Calculated properties

Compound & Case & Functional & Remark & Result \\
\hline
α-cristobalite SiO2(101) with an F coverage of 4.9 nm⁻² & etch step (*O)2SiF2 + Cl(g) → (*O)SiClF2 + *O• (Cl• breaking the Si-O back bond, from the Si side; once the site has reacted with 1 HF), 1.63 nm² cell & transition-state theory on HSE06-D3(BJ)//r²SCAN+rVV10 with a CCSD(T) cluster correction & this method missed its lab check on barriers; semilocal DFT tends to lower or remove radicals' barriers & base-10 logarithm of the forward rate constant in s⁻¹ at 25 °C, with the adsorbed state as the initial state -21.8 \\
Si(100)-2×1 saturated with coadsorbed NH2 and H (one pair per dimer, all NH2 on one side of the row) & reaction N-H* + AlCl3 → N-AlCl2* + HCl (first ligand exchange), 1.18 nm² cell & transition-state theory on HSE06-D3(BJ)//r²SCAN+rVV10 with a CCSD(T) cluster correction & r2SCAN+rVV10 missed its lab check on barriers; the products lie above the transition state; the saddle may be that of another motion & log_10 k(100 °C) for barrier crossing by the adsorbed reactant (k in s⁻¹) 2.8; log_10 k(200 °C) for barrier crossing by the adsorbed reactant (k in s⁻¹) 5.1; log_10 k(300 °C) for barrier crossing by the adsorbed reactant (k in s⁻¹) 6.6; log_10 k(400 °C) for barrier crossing by the adsorbed reactant (k in s⁻¹) 7.7 \\